Calculated properties

At the r2SCAN+U+rVV10 level, orthorhombic V₂OCl₄ in #59 shows a net magnetization of 0.0 Bohr magnetons per atom.

According to DFT (r2SCAN), Nb3C2N in P63/mmc has a net magnetization of 0.0 Bohr magnetons per atom.

According to hybrid DFT (HSE06), Sr2RhO5 in P21/c has a computed band gap of 1.6 eV.

At the DFT (r2SCAN) level, monoclinic In₂MgSr₂N₄ in #12 shows an E_f of -0.6 eV atom⁻¹.

At the r2SCAN+rVV10 level, triclinic RuSi₂O₇ in #2 (remark: the magnetic order is undecided) shows a net magnetization of 0.1 Bohr magnetons per atom.

According to DFT (r2SCAN), monoclinic GaPdAg₃O₄ in #11 has a mass per unit volume of 7.99 g/cm3, a ΔE vs. competing phases of 36 meV/atom, an energy of cohesion of 3.78 eV atom⁻¹ and a D(EF) of 0.06 per eV per atom.

At the DFT (r2SCAN) level, Ca3TiO5 in Pnma shows a V/N of 13 A^3/atom.

According to r2SCAN+rVV10, SrAlSi5O2N7 in P1 has a V/N of 12 A^3/atom.

According to DFT (r2SCAN), Ba6In4NOClF24 in Pm has an E_f of -3.2 eV atom⁻¹.

At the r2SCAN+U+rVV10 level, BiCoGeO5 in P21/c shows a net magnetization of 0.0 Bohr magnetons per atom.

According to DFT (r2SCAN), orthorhombic ClO₂F(100) in #19 has a specific surface energy of 0.1 J/m2.

At the DFT (r2SCAN) level, wurtzite LiF shows a bulk modulus K of 58 GPa. As measured, LiF (Fm-3m) has a bulk modulus of 66.5 GPa (ultrasonic).